Computed values

crystal, space group, system, functional, result
triclinic C14H18Ag2I4N2, P-1, "C 1s core electrons, reference: graphite, in space group 194", r2SCAN, binding energy from the valence band top 284.89 eV; binding energy shift 0.49 eV; initial state part of the shift -0.32 eV; screening part of the shift 0.82 eV
orthorhombic ScYO3, Ibca, "O 1s core electrons, reference: IrO2, in space group 136", r2SCAN, binding energy from the valence band top 527.57 eV; binding energy shift -2.43 eV; initial state part of the shift -4.06 eV; screening part of the shift 1.63 eV
cubic ordered InAs0.875P0.125, F-43m, "As 3d core electrons, reference: arsenic, in space group 166", r2SCAN, binding energy from the valence band top 40.14 eV; binding energy shift -1.56 eV; initial state part of the shift -1.73 eV; screening part of the shift 0.18 eV
Sr2SnO4, Cmce, Sn 3d5/2 core level, HSE06, binding energy from the valence band top 480.63 eV